Simulation summary

According to SCAN, Ba3SSe2 in Immm (remark: doubtful: it includes the strain energy of another functional's geometry) has a ΔE<sub>f</sub> of -2.4 eV per atom.
At the r2SCAN level, HfFeNiSi2 in I-4m2 (-2.4% uniaxial strain along [001]) shows a unit-cell edge length a of 3.739 Å, a lattice parameter c of 9.397 Å, a mass per unit volume of 8.828 g cm⁻³, a nearest-neighbor distance averaged over all atoms of 2.356 Å, a minimum first-shell coordination distance d<sub>min</sub> of Si of 2.225 Å and a first-shell Si bond distance (max.) of 2.285 Å.
According to B1WC, Fr2LuAgBr6 in Fm-3m (+1.5% uniaxial strain along [110], other dimensions held) (remark: doubtful: the step to a band edge, which was taken from another method's bands, may not hold here) has a calculated electronic band gap of 4.0 eV.
According to PET-MAD-S 1.6 (machine-learned potential), TaTi2Si3C6 in P3m1 has a volume of 12 A^3/atom.